Computed values

monoclinic Sn₅Cu₆ was studied in SG4, where its density of electronic states g(E) within roughly 0.4 eV on either side of the Fermi level equals 0.327 states/eV per atom.